Compound; Space group; Case; Theory; Result
TaSi2C3; P3m1; (0001) in-plane biaxial strain of -2.4%; r²SCAN; "density of electronic states g(E) within roughly 0.4 eV on either side of the Fermi level 0.201 states/eV per atom; energy relative to the unstrained structure 21.09 meV atom⁻¹; mean biaxial stress (tension positive) -12.46 GPa"
Co4La2Mg17; I-42m; -; PBE; volume 20.8 Å³ per atom